Simulation summary

Hf2CSi (Pmn21, #31), (1 0 0) slab, 4.8 Å film / DFT (PBEsol) / E_vac − E_F: 3.63 eV
PdNb2S6, neutral niobium vacancy in a sheet, 27-atom cell / DFT (r2SCAN) / thickness t measured between outermost atomic centres: 3.776 Å / average outward breathing displacement of the defect's nearest neighbours: 0.040 Å / displacement d_max of the most displaced host atom: 1.603 Å